surface reaction CHCHC(ads) → CHCC(ads) + H(ads) on C49-TiSi2(021) with Si termination (lattice parameters a < c < b) by harmonic transition-state theory on RPBE//rev-vdW-DF2 (remark: a much lower path may exist) → log10 of the forward rate constant in s⁻¹ (200 °C) -2.5, log10 of the forward rate constant in s⁻¹ (300 °C) 0.3, log10 of the forward rate constant in s⁻¹ (400 °C) 2.2, log10 of the backward rate constant in s⁻¹ (300 °C, per site at unit coverages) 3.2
the reaction CHCHCHCHCCHC* → CHCHCCHC* + C2H2* on Rh(111) by harmonic transition-state theory on optB88-vdW//rev-vdW-DF2 (remark: the same calculation in rev-vdW-DF2 missed its lab check on barriers) → log10 of the forward rate constant in s⁻¹ (200 °C) 0.6, log10 of the forward rate constant in s⁻¹ (300 °C) 2.8, log10 of the forward rate constant in s⁻¹ (400 °C) 4.3, log10 of the backward rate constant in s⁻¹ (300 °C, per site at unit coverages) 4.4
CH3C(O)CHC(CH)O* → CH3C(O)CHC(C)O* + H* on the Si-terminated CoSi2(111) surface by harmonic transition-state theory on RPBE//rev-vdW-DF2 (remark: the surface itself rearranges) → log10 of the forward rate constant in s⁻¹ (200 °C) 5.2, log10 of the forward rate constant in s⁻¹ (300 °C) 6.6, log10 of the forward rate constant in s⁻¹ (400 °C) 7.6, log10 of the backward rate constant in s⁻¹ (300 °C, per site at unit coverages) 6.7
reaction Ta(N(CH3)2)2* → Ta(N(CH3)2)* + N(CH3)2* on Al-terminated Al3Ta(110) by harmonic transition-state theory on optB88-vdW//rev-vdW-DF2 (remark: the same calculation in rev-vdW-DF2 missed its lab check on barriers) → log10 of the forward rate constant in s⁻¹ (200 °C) 2.6, log10 of the forward rate constant in s⁻¹ (300 °C) 4.5, log10 of the forward rate constant in s⁻¹ (400 °C) 5.9, log10 of the backward rate constant in s⁻¹ (300 °C, per site at unit coverages) 6.7
Mo(NH3)Cl3* dissociation to Mo(NH2)Cl3* and H* on the Mo/N termination of β-Mo2N(001) by harmonic transition-state theory on r2SCAN+rVV10//rev-vdW-DF2 (remark: the same calculation in rev-vdW-DF2 missed its lab check on barriers; may include the slab's own magnetism) → log10 of the forward rate constant in s⁻¹ (200 °C) 6.4, log10 of the forward rate constant in s⁻¹ (300 °C) 7.4, log10 of the forward rate constant in s⁻¹ (400 °C) 8.1, log10 of the backward rate constant in s⁻¹ (300 °C, per site at unit coverages) -1.8
reaction HCl* → Cl* + H* on Al/Sc-terminated Al3Sc(111) precovered with 8.6 Cl per nm², slab area 1.16 × 10⁻¹⁴ cm² per cell by harmonic transition-state theory on optB88-vdW//rev-vdW-DF2 (remark: the same calculation in rev-vdW-DF2 missed its lab check on clean surfaces' barriers) → log10 of the forward rate constant in s⁻¹ (200 °C) 8.5, log10 of the forward rate constant in s⁻¹ (300 °C) 9.0, log10 of the forward rate constant in s⁻¹ (400 °C) 9.3, log10 of the backward rate constant in s⁻¹ (300 °C, per site at unit coverages) -1.4, log10 of the reaction probability per collision from the gas (300 °C, if the layer doesn't block it) -3.2
the reaction MoO2Cl2* → MoO2Cl* + Cl* on Mo(321) by harmonic transition-state theory on RPBE//rev-vdW-DF2 (remark: it probably has a faster way to split; no saddle, as the path falls straight to the products) → log10 of the forward rate constant in s⁻¹ (200 °C) 10.4, log10 of the forward rate constant in s⁻¹ (300 °C) 10.9, log10 of the forward rate constant in s⁻¹ (400 °C) 11.2, log10 of the backward rate constant in s⁻¹ (300 °C, per site at unit coverages) 4.1, log10 of the reaction probability per collision from the gas (300 °C) 0.0
the reaction CFO* → CO* + F* on Ir(211) by harmonic transition-state theory on optB88-vdW//rev-vdW-DF2 (remark: the same calculation in rev-vdW-DF2 missed its lab check on barriers; the saddle is mainly another motion than the bond's breaking) → log10 of the forward rate constant in s⁻¹ (200 °C) 8.0, log10 of the forward rate constant in s⁻¹ (300 °C) 9.0, log10 of the forward rate constant in s⁻¹ (400 °C) 9.6, log10 of the backward rate constant in s⁻¹ (300 °C, per site at unit coverages) -1.6